Calculated properties

| Formula | Symmetry | Theory | Magnetic moment [μB/atom] |
|---|---|---|---|
| AlSc7O12 | #148 | HSE06 | 0.0 |